Calculated properties

* Li2SiTeO6 (R3): GGA-PBEsol energy of formation -2.0 eV per atom
* IrRu$_2$Ti$_3$ (P4/mmm, no. 123): optB88-vdW (remark: doubtful: it includes the strain energy of another functional's geometry) energy of formation -0.8 eV per atom
* Hf2Zr3VN6 (P-62m): TM energy of formation -1.7 eV per atom
* RuSrSi$_3$ (I4mm, no. 107): AM05 energy of formation -0.5 eV per atom